DFT results

1. a free-standing (100) film of 6 cation layers cut from polar orthorhombic (Pca21) ZrO2, polar axis c, 1×2 cell, bare, doped with 1 Ce for Zr per 51 Å² cell, dopants in the outermost cation layer: r²SCAN+rVV10 (remark: not checked against measurements) site-averaged cerium effective coordination number 4.5, mean distance from Ce to its bonded neighbours 2.173 Å, average Bader charge on the cerium atoms 2.34 e, average bond vector change in regions remote from the dopants 0.01 Å